Task: estimate the r²SCAN+U shifted to the HSE06 gap result for Ca2Cr2O7 [C2/m].
Answer: refractive index at 589 nm (along b) 2.11, refractive index at 589 nm (at 24° from c) 2.17 and refractive index at 589 nm (at 12° from a) 4.44